| formula | space group | system | method | remark | result |
|---|---|---|---|---|---|
| the reaction SiBr2CH3* → CH3* + SiBr2* on Si-terminated Mo5Si3(110) | - | - | optB88-vdW//rev-vdW-DF2 | the same calculation in rev-vdW-DF2 missed its lab check | activation barrier relative to the adsorbed reactant 1.26 eV |
| W | #229 | randomly distributed substitutional Pt on W sites, defect-to-lattice-site ratio 12.0:100 | PBEsol | - | rms displacement u_rms of atoms from their lattice sites 0.09 Å; maximum principal strain relative to the perfect crystal at equal volume, in any cell, ±2 percentage points 0.6 % |
| (0001)-oriented GaN whose top Ga sites are 75% OH-covered and otherwise H₂O-covered | - | etch step *Ga + *OH + HF(g) + HF(g) → *Ga-F + HF(g) + H2O(g) (HF turning OH into H2O, with a second HF as the proton's relay), lateral cell area of 1.05 nm² | ωB97M-V//r2SCAN+rVV10 | not checked against measurements; other bonds change too; the polar slab has an unscreened field; the surface is metastable, as it has a lower form | total adsorption energy of both molecules before reaction, negative if bound -1.13 eV |
| clean ZrN(100) surface | - | ordered monolayer of the thiol C12H26S (R-SH → RS* + ½ H2, R = dodecyl), 3.18 × 10¹⁴ molecules/cm², 1 per cell | BEEF-vdW on rev-vdW-DF2 geometries | this kind of calculation missed its lab check; such changes were mostly too negative | ΔWF upon coating 0.87 eV |
| YF₃(010) facet | - | ligand transfer F* + HCl → Cl* + HF, which hands Cl to a top Y atom (originally bonded to 8 F), lateral cell area of 1.66 nm² | ωB97M-V//r2SCAN+rVV10 | r2SCAN+rVV10 missed its lab check on barriers; a lower path may exist | barrier height measured from the adsorbed state 0.61 eV; apparent activation barrier relative to the separated reactants 0.18 eV; reverse activation barrier relative to the adsorbed products 0.50 eV |
| 2H-MoS2 | P63/mmc | O on S's site next to Ti on Mo's site, 2H polytype, at the measured lattice, charge 0, Cs symmetry, local vibrational mode: the 3rd highest of 4 | r²SCAN | may lie within the host's longitudinal optical band | mode frequency (harmonic) 488 1/cm |
| c-BP | - | arsenic interstitial defect (Asᵢ), q = +1, without phonon-carrier scattering | r2SCAN + T-matrix and Boltzmann transport | this method missed its lab check on dopants that give free carriers | defect concentration for a 10% reduction in lattice thermal conductivity at 300 K 8.1e+17 per cm³; defect concentration for a 50% reduction in lattice thermal conductivity at 300 K 1.6e+19 per cm³ |
| monoclinic ZrO2 | P21/c | vanadium (V, which isn't a vacancy) on Zr's site, charge -2, spin 3/2, about C1 symmetry, nucleus: Zr with 7 O at 2.03 to 2.28 Å, 3.14 Å from the atom with the most spin | PBEsol on HSE06 geometries | not checked against measurements | quadrupolar coupling constant of ⁹¹Zr -23.7 MHz |
| Cl on O's site in amorphous Ga-Zn oxide (Ga:Zn = 1:2) | - | mean over sites | HSE06 | a learned potential made the glass; not checked against measurements; a lower hop is often missed; one hop doesn't show how mobile it is | lowest Cl hopping barrier, q = +1 1.86 eV |
| amorphous In-Zn-O with In:Zn = 1:2 | - | O atom (neighbours Zn at 1.99 Å (which has 4 O), Zn at 2.01 Å (4 O), Zn at 2.05 Å (4 O), In at 2.17 Å (5 O); 2.59 Å from the defect) at an O vacancy (charge +2; the missing O was bonded to 1 In and 3 Zn; nearest metals Zn at 1.9 Å, Zn at 2.3 Å, In at 2.3 Å, Zn at 2.6 Å and Zn at 2.9 Å) | r2SCAN with half a core hole | such values missed their lab check; a learned potential made the glass | oxygen K-edge absorption threshold shift ΔE relative to the same atom in the absence of the defect 0.02 eV; defect-induced shift of the same atom's O K-edge absorption centroid -0.32 eV |
| amorphous InGaZnO4 (cooled at 270 K/ps) | - | O atom (neighbours Ga at 1.80 Å (which has 4 O), Zn at 1.93 Å (4 O), In at 2.25 Å (6 O)), defect-free, quenched sample 4, 1 eV broadening, energy scale calibrated to ZnO's measured peak | r2SCAN with half a core hole | not checked against measurements; a learned potential made the glass | maximum cross-section σ_max of the 1st of 5 O K-edge absorption peaks 1.04 Mb; X-ray absorption cross-section σ at the 2nd of 5 O K-edge peaks 0.89 Mb; O K-edge XANES peak cross-section (peak 3 of 5) 0.87 Mb; O K-edge NEXAFS peak height (absolute cross section, 4th of 5 peaks) 0.80 Mb; O K-edge NEXAFS peak height (absolute cross section, 5th of 5 peaks) 0.49 Mb |
| Si(110) with every top Si atom bearing a single F | - | etch step (*Si)SiF3 + Cl(g) → *Si• + SiClF3(g) (Cl• breaking the last Si-Si back bond; once the site has reacted with 2 F2), lateral cell area of 1.25 nm² | RPBE//r2SCAN+rVV10 | not checked against measurements | desorption energy (E_des) of the gas-phase product -0.53 eV |
| bare Ta(110) surface | - | ordered monolayer of the carboxylic acid C12H24O2 (R-COOH → RCOO* + ½ H2, R = undecyl), 5.21 × 10¹⁴ molecules/cm², 2 per cell | optB88-vdW on rev-vdW-DF2 geometries | this kind of calculation missed its lab check; such changes were mostly too negative; noisy by about 0.05 eV; a carboxylate has bent over, and binds through its carbon too | ΔWF upon coating -1.21 eV |
| reaction of the WO₃ model cluster WO₂(OH)-OWO₂OH with HF₂⁻ and NH₄⁺ in water that breaks the W–O bond | - | microsolvated by 3 additional H2O, c(preassociated etchant) = 1 mol/L, entering ligand first adds to the metal center | ωB97M-V/SMD//B3LYP-D4 | this method missed its lab check; the vibrations don't confirm a saddle; the metal has fewer neighbors than in many solids, so may react far more easily than its film; the metal may hold too few waters; ωB97M-V's barriers on metals are below measured ones; forms with a further bridge, which can be much lower, were left out | overall free-energy barrier ΔG‡ (25 °C, largest climb from the reactants or any earlier minimum) 55.2 kJ/mol; log10 of the reaction rate per bond in 1/s from the Eyring equation at 25 °C with the preassociated etchant complex at 1 M 3.1 |
| reaction Si2H6* → 2 SiH3* on Si-terminated MnP-type RhSi(011) (axes b < a < c) precovered with 12.6 Si per nm² | - | simulation cell of 1.58 nm² in the surface plane | harmonic transition-state theory on RPBE//rev-vdW-DF2 | the search may have missed a lower arrangement of the layer | common logarithm of the rate constant of the back reaction in s⁻¹ per site, at 300 °C and unit coverages -5.3; log10 of the reactive sticking coefficient at 300 °C -13.8 |
| Hf(NEtMe)4 adsorbed on hydroxylated monoclinic HfO2(-111), with 2.3 terminal OH, 2.3 bridging OH and 2.3 H2O per nm² | - | coverage 0.76 per nm², intact | HSE06-D3//r2SCAN+rVV10 | not checked against measurements; at best metastable, as a reacted form is lower in r2SCAN+rVV10; a bond of the surface opens | adsorption energy E_ads (negative = exothermic) -1.54 eV |